Calculated properties

Crystal; Space group; System; Functional; Remark; Lowest plasmon energy for the most conductive or the average polarisation [eV]
scandium monotelluride; P63/mmc; wavelength: 555, thickness: 200; PBEsol, for the best-conducting or the mean polarisation; above a zero of ε1 at 1.97 eV that is too damped to count; 16.20
LaGaSn; Cmcm; -; r2SCAN, for the best-conducting or the mean polarisation; above a zero of ε1 at 2.23 eV that is too damped to count; 12.51
YCu2Si2; I4/mmm; -; r2SCAN+rVV10, for the best-conducting or the mean polarisation; above a zero of ε1 at 1.15 eV that is too damped to count; 16.65
trivanadium heptoxide; I4/mmm; -; r2SCAN, for the best-conducting or the mean polarisation; -; 1.04
Pb4Os6O19; I23; -; r2SCAN, for the best-conducting or the mean polarisation; -; 10.84
Pd5Te7; C2/m; -; r2SCAN, for the best-conducting or the mean polarisation; above a zero of ε1 at 3.83 eV that is too damped to count; 17.03
Co2ZnSi; P4/mmm; wavelength: 555, thickness: 200; PBEsol, for the best-conducting or the mean polarisation; above a zero of ε1 at 3.12 eV that is too damped to count; 20.94
Sc2Hf3Ge4; P21/c; -; r2SCAN, for the best-conducting or the mean polarisation; above a zero of ε1 at 0.96 eV that is too damped to count; 17.31
Ta2Cu; I4/mmm; -; r2SCAN, for the best-conducting or the mean polarisation; above a zero of ε1 at 2.11 eV that is too damped to count; 19.99
NbSiSb; P4/nmm; -; r2SCAN, for the best-conducting or the mean polarisation; above a zero of ε1 at 0.45 eV that is too damped to count; 19.16
Pr3SbTe2; Immm; -; r2SCAN+rVV10, for the best-conducting or the mean polarisation; -; 1.56
MgNbPd6; Fm-3m; -; r2SCAN, for the best-conducting or the mean polarisation; above a zero of ε1 at 0.57 eV that is too damped to count; 9.72
Sc4Os7Ge6; Im-3m; -; r2SCAN, for the best-conducting or the mean polarisation; above a zero of ε1 at 0.72 eV that is too damped to count; 22.13
Ti5Te4; I4/m; -; r2SCAN+rVV10, for the best-conducting or the mean polarisation; above a zero of ε1 at 0.22 eV that is too damped to count; 18.05
Fe3Co; P4/mmm; -; r2SCAN, for the best-conducting or the mean polarisation; above a zero of ε1 at 2.10 eV that is too damped to count; 7.06
Ho2Pt5Si2; P4/mmm; -; r2SCAN, for the best-conducting or the mean polarisation; above a zero of ε1 at 0.41 eV that is too damped to count; 14.56
HfTi2N3; Immm; -; r2SCAN, for the best-conducting or the mean polarisation; -; 2.78
SmCuAl; P-62m; wavelength: 555, thickness: 10; PBEsol, for the best-conducting or the mean polarisation; above a zero of ε1 at 1.06 eV that is too damped to count; 13.66
TiTa2C; Cmmm; -; r2SCAN, for the best-conducting or the mean polarisation; above a zero of ε1 at 1.55 eV that is too damped to count; 20.06
Y4Ni3Al16; P4/mmm; -; r2SCAN, for the best-conducting or the mean polarisation; above a zero of ε1 at 0.59 eV that is too damped to count; 15.46
Rh7Ir2; P-31m; -; r2SCAN, for the best-conducting or the mean polarisation; -; 9.21
Dy4SnTe3; R-3m; -; r2SCAN+rVV10, for the best-conducting or the mean polarisation; above a zero of ε1 at 1.48 eV that is too damped to count; 15.83
Ta3Sb; Pm-3n; -; r2SCAN, for the best-conducting or the mean polarisation; above a zero of ε1 at 0.51 eV that is too damped to count; 21.26
Er4SiTe3; Cmmm; -; r2SCAN, for the best-conducting or the mean polarisation; above a zero of ε1 at 1.34 eV that is too damped to count; 16.28